Calculated properties

crystal	space group	case	theory	result
rutile SnO2	P42/mnm	Mo on Sn's site, charge +1, spin 1/2, about D2h symmetry	r²SCAN on HSE06 geometries	integrated spin density summed over all Mo sites 0.81 electrons; integrated spin density summed over all O sites 0.12 electrons; integrated spin density summed over all Sn sites 0.07 electrons
wurtzite zinc oxide	P63mc, hexagonal	Mo dopant on a Zn site, charge state +2, S = 1, approximately C_3v symmetry	HSE06	integrated spin density summed over all Mo sites 1.62 electrons; integrated spin density summed over all O sites 0.32 electrons; integrated spin density summed over all Zn sites 0.05 electrons